Simulation summary

We ran DD-PBE0 on O interstitial in amorphous InGaZnO<sub>4</sub> (cooling rate 3 K/ps) (at a site where it rests at charge 0 as a peroxide ion, with O bonded to Ga at 1.93 Å, Ga at 1.94 Å, and O bonded to In at 2.25 Å, Zn at 2.38 Å, Fermi level at the conduction band minimum, against ½O2) (remark: a learned potential made the glass; not checked against measurements, and a related check on crystals missed; a single hole may be bound too weakly; one site in one model) and found that its defect formation energy, q = -1 is 0.10 eV. We ran HISS on interstitial O in amorphous In-Ga-Zn oxide (In:Ga:Zn = 1:4:1) (at a site where it rests at charge 0 as a peroxide ion, with O bonded to Ga at 1.85 Å, and O bonded to Ga at 1.87 Å, Ga at 2.26 Å, Fermi level at the conduction band minimum, against ½O2) (remark: a learned potential made the glass; not checked against measurements, and a related check on crystals missed; one site in one model; includes a lasting rearrangement of the glass) and found that its defect formation energy, q = -2 is -2.71 eV. We ran optB88-vdW//rev-vdW-DF2 on O adatom on Mo(110) precovered with 11.4 O atoms per nm² (1.75 nm² cell) (remark: the same calculation in rev-vdW-DF2 missed its lab check on clean surfaces; the layer rearranges into a lower form than its reference) and found that its formation energy referenced to gas-phase H<sub>2</sub>O and H<sub>2</sub> is -1.06 eV. When interstitial chlorine in amorphous gallium zinc oxide (Ga:Zn = 1:1) (at a site where it rests at charge -1 as a chloride ion, with Cl bonded to Zn at 2.19 Å, Zn at 2.84 Å, Fermi level at the conduction band minimum, against ½Cl2) is calculated with DFT-r2SCAN (remark: a learned potential made the glass; not checked against measurements; one site in one model; includes a lasting rearrangement of the glass), the defect formation energy, q = -1 is -1.96 eV. We ran RPBE//rev-vdW-DF2 on Ni(CH<sub>3</sub>)Cl on Al/Ni-terminated NiAl(110) (remark: the same calculation in rev-vdW-DF2 missed its lab check) and found that its formation energy relative to Ni(s), CH<sub>4</sub>(g), HCl(g) and H<sub>2</sub>(g) is 0.59 eV. We ran RPBE//rev-vdW-DF2 on O adatom on Rh(111) precovered with 5.1 O atoms per nm² (1.57 nm² cell) (remark: the same calculation in rev-vdW-DF2 missed its lab check on clean surfaces) and found that its formation energy referenced to gas-phase H<sub>2</sub>O and H<sub>2</sub> is 1.17 eV. When a substitutional nitrogen impurity (N_O) in amorphous In-Ga-Zn-O of composition In:Ga:Zn = 3:2:1 (at an O site originally bonded to Ga at 1.89 Å, Zn at 1.94 Å, In at 2.18 Å, In at 2.49 Å, Fermi level at the conduction band minimum, against ½N2 and ½O2) is calculated with DFT-r2SCAN (remark: a learned potential made the glass; not checked against measurements, and a related check on crystals missed; one site in one model), the defect formation energy, q = +1 is 5.61 eV and the defect formation energy, q = -1 is 4.08 eV. We ran r2SCAN+rVV10//rev-vdW-DF2 on atomic N on CH-precovered Ir(111) (5.8 CH/nm²) (1.03 nm² cell) (remark: the same calculation in rev-vdW-DF2 missed its lab check on clean surfaces) and found that its formation energy referenced to gas-phase NH<sub>3</sub> and H<sub>2</sub> is 1.04 eV and its change in adsorption energy relative to the clean surface (positive = weaker binding) is 0.52 eV. When CH2CCH adsorbed on Ru(0001) is calculated with optB88-vdW//rev-vdW-DF2 (remark: the same calculation in rev-vdW-DF2 missed its lab check), the formation energy referenced to gas-phase CH<sub>4</sub> and H<sub>2</sub> is 2.40 eV. When Ti(C<sub>2</sub>H<sub>4</sub>)F<sub>3</sub> adsorbed on Al-terminated γ-TiAl(110) is calculated with r2SCAN+rVV10//rev-vdW-DF2 (remark: the same calculation in rev-vdW-DF2 missed its lab check; the slab's lower magnetic state isn't used), the formation energy relative to Ti(s), CH<sub>4</sub>(g), HF(g) and H<sub>2</sub>(g) is -4.87 eV. When adsorbed CH<sub>2</sub>C(CH<sub>2</sub>)N on NiSi(111) (mixed Ni/Si termination, 13.0 Si/nm² preadsorbed) (1.16 nm² cell) is calculated with rev-vdW-DF2 (remark: this method missed its lab check on clean surfaces), the formation energy referenced to gas-phase CH<sub>4</sub>, NH<sub>3</sub> and H<sub>2</sub> is 2.37 eV. We ran r2SCAN+rVV10//rev-vdW-DF2 on CH3CH2CH adsorbed on Si-terminated TiSi(210) (axes b < c < a) (remark: the same calculation in rev-vdW-DF2 missed its lab check) and found that its formation energy referenced to gas-phase CH<sub>4</sub> and H<sub>2</sub> is 1.79 eV. We ran optB88-vdW//rev-vdW-DF2 on Ni(cyclo[CCHCHCHCH])(NO) adsorbed on Si-terminated NiSi2(111) (remark: the same calculation in rev-vdW-DF2 missed its lab check) and found that its formation energy relative to Ni(s), CH<sub>4</sub>(g), NH<sub>3</sub>(g), H<sub>2</sub>O(g) and H<sub>2</sub>(g) is 7.44 eV. When Cu(CH3C(O)CHC(CH2)O)(acac) adsorbed on Cu(111) (acac: acetylacetonate) is calculated with optB88-vdW//rev-vdW-DF2 (remark: the same calculation in rev-vdW-DF2 missed its lab check), the formation energy relative to Cu(s), CH<sub>4</sub>(g), H<sub>2</sub>O(g) and H<sub>2</sub>(g) is 10.15 eV. We ran DD-PBE0 on an interstitial N<sub>2</sub> molecule in a-InZnO with In:Zn = 1:5 (mean over sites beside voids, Fermi level at the conduction band minimum, against N2 gas) (remark: a learned potential made the glass; not checked against measurements; without dispersion) and found that its defect formation energy, q = 0 is 1.91 eV. When interstitial H near the interface of amorphous Al2O3 on amorphous InGa3Zn2O8 (4.0 Å into the amorphous InGa3Zn2O8 from interface 1, bonded to 1 O at charge +1, bonded to 1 Ga + 1 Zn at charge -1, Fermi level at the VBM of amorphous InGa3Zn2O8, against H2 molecules) is calculated with DFT-r2SCAN (remark: one site in one model; not checked against measurements), the formation energy (q = +1) is -2.35 eV. When interstitial C near the interface of SiO2 on 4H-SiC(11-20) (0.9 Å into the amorphous SiO2 from interface 1, bonded to 1 C + 1 O at charge +2, bonded to 1 O at charge -2, Fermi level at the VBM of 4H-SiC, against graphite) is calculated with DFT-r2SCAN (remark: one site in one model; includes a wider rearrangement of the stack; the defect moves or rebonds away from this site; not checked against measurements), the formation energy (q = 0) is 1.05 eV. When interstitial Cl in amorphous In-Ga-Zn oxide (In:Ga:Zn = 1:3:6) (at a site where it rests at charge -1 as a chloride ion, with Cl bonded to Zn at 2.37 Å, Zn at 2.38 Å, Fermi level at the conduction band minimum, against ½Cl2) is calculated with DFT-r2SCAN (remark: a learned potential made the glass; not checked against measurements; one site in one model), the defect formation energy, q = -1 is -1.37 eV. When an O vacancy near the interface of Si4O5N2 on Si(001) (4.3 Å into the amorphous Si4O5N2 from interface 1, at a site bonded to 2 Si, Fermi level at the VBM of Si, against O2 molecules) is calculated with DFT-r2SCAN (remark: one site in one model; not checked against measurements), the formation energy (q = +2) is 8.52 eV, the formation energy (q = +1) is 8.05 eV and the formation energy (q = 0) is 5.61 eV. When PF2O adsorbed on Co(0001) is calculated with rev-vdW-DF2 (remark: this method missed its lab check), the formation energy relative to H<sub>2</sub>O(g), PH<sub>3</sub>(g), HF(g) and H<sub>2</sub>(g) is -2.79 eV. When AlH(iPr-amd) adsorbed on Al-terminated θ-CuAl2(001) (iPr-amd: N,N'-diisopropylacetamidinate) is calculated with optB88-vdW//rev-vdW-DF2 (remark: the same calculation in rev-vdW-DF2 missed its lab check), the formation energy relative to Al(s), CH<sub>4</sub>(g), NH<sub>3</sub>(g) and H<sub>2</sub>(g) is 4.29 eV. When interstitial F in amorphous In-Zn oxide (In:Zn = 5:1) (mean over sites, Fermi level at the conduction band minimum, against ½F2) is calculated with DFT-HSE06 (remark: a learned potential made the glass; not checked against measurements), the defect formation energy, q = -1 is -2.76 eV. We ran DFT-HSE06 on fluorine incorporated in place of oxygen in an amorphous In-Zn-O network (In-to-Zn ratio of 1 to 3) (at an O site originally bonded to In at 2.08 Å, In at 2.11 Å, Zn at 2.15 Å, In at 2.35 Å, Fermi level at the conduction band minimum, against ½F2 and ½O2) (remark: a learned potential made the glass; not checked against measurements; one site in one model) and found that its defect formation energy, q = +1 is -1.39 eV. We ran HSE06 (relaxed in HSE06) on an interstitial O<sub>2</sub> molecule in a-InGaO with In:Ga = 1:1 (at a site beside a void where it rests at charge 0 as a triplet O2 molecule, with O bonded to no metal, and O bonded to no metal, Fermi level at the conduction band minimum, against O2 gas) (remark: a learned potential made the glass; not checked against measurements, and a related check on crystals missed; without dispersion; one site in one model) and found that its defect formation energy, q = 0 is 1.78 eV, its defect formation energy, q = -1 is 0.84 eV and its defect formation energy, q = -2 is 0.13 eV. We ran RPBE//rev-vdW-DF2 on P2 adsorbed on Si-terminated MnP-type RhSi(011) (axes b < a < c) (remark: the same calculation in rev-vdW-DF2 missed its lab check) and found that its formation energy referenced to gas-phase PH<sub>3</sub> and H<sub>2</sub> is -0.88 eV. When NbCl adsorbed on Si-terminated NbSi2(10-12) is calculated with r2SCAN+rVV10//rev-vdW-DF2 (remark: the same calculation in rev-vdW-DF2 missed its lab check), the formation energy w.r.t. Nb(s) + HCl(g) + H<sub>2</sub>(g) is -2.17 eV. We ran optB88-vdW//rev-vdW-DF2 on adsorbed N atom on Si-terminated t-WSi<sub>2</sub>(112) (remark: the same calculation in rev-vdW-DF2 missed its lab check) and found that its formation energy referenced to gas-phase NH<sub>3</sub> and H<sub>2</sub> is -0.23 eV. We ran HISS on hydrogen interstitial close to the amorphous HfO<sub>2</sub>/amorphous InGaZn<sub>4</sub>O<sub>7</sub> interface (1.1 Å into the amorphous HfO2 from interface 1, bonded to 1 O at charge +1, bonded to 1 Hf + 1 Zn at charge -1, Fermi level at the VBM of amorphous InGaZn4O7, against H2 molecules) (remark: one site in one model; its depth differs with its charge; not checked against measurements) and found that its formation energy (q = -1) is 4.11 eV. We ran DFT-HSE06 on fluorine incorporated in place of oxygen in an amorphous In-Zn-O network (In-to-Zn ratio of 2 to 1) (at an O site originally bonded to Zn at 2.09 Å, In at 2.15 Å, In at 2.17 Å, In at 2.21 Å, Fermi level at the conduction band minimum, against ½F2 and ½O2) (remark: a learned potential made the glass; not checked against measurements; one site in one model) and found that its defect formation energy, q = +1 is -1.47 eV. We ran DFT-HSE06 on N on O's site in amorphous In-Ga-Zn oxide (In:Ga:Zn = 1:2:1) (at an O site originally bonded to Ga at 1.95 Å, Ga at 1.98 Å, Zn at 2.03 Å, In at 2.16 Å, Fermi level at the conduction band minimum, against ½N2 and ½O2) (remark: a learned potential made the glass; not checked against measurements, and a related check on crystals missed; one site in one model) and found that its defect formation energy, q = +1 is 5.30 eV and its defect formation energy, q = -1 is 3.34 eV. We ran optB88-vdW//rev-vdW-DF2 on atomic H adsorbed on Si-terminated tetragonal MoSi2(112) precovered with 9.7 F per nm² (1.24 nm² cell) (remark: the same calculation in rev-vdW-DF2 missed its lab check on clean surfaces; the surface itself rearranges; may include a further rebuilding of the surface) and found that its E<sub>form</sub> (ref. H<sub>2</sub>(g)) is -0.21 eV and its change in adsorption energy relative to the clean surface (positive = weaker binding) is 0.33 eV. We ran rev-vdW-DF2 on CH<sub>3</sub>CH<sub>2</sub>CHC on the silicon-terminated (021) surface of C49-phase TiSi<sub>2</sub> (lattice parameters a < c < b) (remark: this method missed its lab check) and found that its formation energy referenced to gas-phase CH<sub>4</sub> and H<sub>2</sub> is 3.19 eV.